DFT results

* diamond cubic elemental silicon, Pt on a lattice site, energetically preferred configuration in each charge state: r²SCAN lowest eigenvalue of the elastic dipole tensor in charge state +1, with the Fermi level at the VBM (positive for lattice expansion) -3.7 eV, middle principal elastic dipole moment at charge +1, Fermi level at VBM (sign convention: positive expands the crystal) -3.1 eV, elastic dipole tensor, max. principal value (q = +1, EF at VBM, > 0 for expansion) 4.7 eV
* α-Al2O3 (space group R-3c), C on Al's site next to C on Al's site, in its lowest form at each charge: HSEsol (remark: the supercell may bias an open shell's anisotropy; not checked against measurements) lowest eigenvalue of the elastic dipole tensor in charge state +3, with the Fermi level at the VBM (positive for lattice expansion) -11.2 eV, middle principal elastic dipole moment at charge +3, Fermi level at VBM (sign convention: positive expands the crystal) -5.9 eV, elastic dipole tensor, max. principal value (q = +3, EF at VBM, > 0 for expansion) 36.8 eV
* 4H-carborundum, N replacing C complexed with an O interstitial defect, energetically preferred configuration in each charge state: DD-r2SCAN (remark: not checked against measurements) lowest eigenvalue of the elastic dipole tensor in charge state -1, with the Fermi level at the VBM (positive for lattice expansion) 9.4 eV, middle principal elastic dipole moment at charge -1, Fermi level at VBM (sign convention: positive expands the crystal) 10.1 eV, elastic dipole tensor, max. principal value (q = -1, EF at VBM, > 0 for expansion) 12.3 eV
* β-gallia (space group C2/m), Sb interstitial defect, at the global minimum of its migration energy profile: GGA-PBEsol (remark: a rival form or path lies close; not checked against measurements) lowest eigenvalue of the elastic dipole tensor in charge state +3, with the Fermi level at the VBM (positive for lattice expansion) 14.4 eV, middle principal elastic dipole moment at charge +3, Fermi level at VBM (sign convention: positive expands the crystal) 17.8 eV, elastic dipole tensor, max. principal value (q = +3, EF at VBM, > 0 for expansion) 35.4 eV
* ferroelectric orthorhombic hafnium dioxide, C replacing O complexed with the O vacancy, energetically preferred configuration in each charge state: HSE06 (remark: not checked against measurements) lowest eigenvalue of the elastic dipole tensor in charge state -4, with the Fermi level at the VBM (positive for lattice expansion) -0.9 eV, middle principal elastic dipole moment at charge -4, Fermi level at VBM (sign convention: positive expands the crystal) 22.8 eV, elastic dipole tensor, max. principal value (q = -4, EF at VBM, > 0 for expansion) 27.2 eV
* indium gallium zinc oxide (space group P2/m), Ir replacing Ga, cation-ordered cell, minimum-energy defect configuration for every charge state: DD-r2SCAN (remark: the supercell may bias an open shell's anisotropy; not checked against measurements) lowest eigenvalue of the elastic dipole tensor in charge state +1, with the Fermi level at the VBM (positive for lattice expansion) 4.0 eV, middle principal elastic dipole moment at charge +1, Fermi level at VBM (sign convention: positive expands the crystal) 8.6 eV, elastic dipole tensor, max. principal value (q = +1, EF at VBM, > 0 for expansion) 10.0 eV
* monoclinic zirconium oxide, Ti replacing Zr, energetically preferred configuration in each charge state: DD-r2SCAN (remark: the supercell may bias an open shell's anisotropy; not checked against measurements) lowest eigenvalue of the elastic dipole tensor in charge state -2, with the Fermi level at the VBM (positive for lattice expansion) -0.1 eV, middle principal elastic dipole moment at charge -2, Fermi level at VBM (sign convention: positive expands the crystal) 1.0 eV, elastic dipole tensor, max. principal value (q = -2, EF at VBM, > 0 for expansion) 10.2 eV
* wurtzite aluminium nitride (space group P6₃mc), Be replacing Al, energetically preferred configuration in each charge state: HSE06 (remark: not checked against measurements) lowest eigenvalue of the elastic dipole tensor in charge state -1, with the Fermi level at the VBM (positive for lattice expansion) -10.9 eV, middle principal elastic dipole moment at charge -1, Fermi level at VBM (sign convention: positive expands the crystal) -1.8 eV, elastic dipole tensor, max. principal value (q = -1, EF at VBM, > 0 for expansion) -1.8 eV
* α-gallium(III) nitride, Ti replacing Ga, energetically preferred configuration in each charge state: HSEsol (remark: not checked against measurements) P_min (q = 0), lowest principal value of the elastic dipole tensor Pij (P > 0 for expansion) 2.5 eV, second-largest principal component of the elastic dipole tensor for charge state 0 (positive if the defect expands the lattice) 4.4 eV, largest principal value of the elastic dipole tensor in charge state 0 (positive for lattice expansion) 6.3 eV
* HfZrO4 (space group Pc), Sr on Hf's site, an ordered alloy, in its lowest form at each charge: r²SCAN (remark: not checked against measurements) P_min (q = 0), lowest principal value of the elastic dipole tensor Pij (P > 0 for expansion) 15.3 eV, second-largest principal component of the elastic dipole tensor for charge state 0 (positive if the defect expands the lattice) 18.8 eV, largest principal value of the elastic dipole tensor in charge state 0 (positive for lattice expansion) 25.1 eV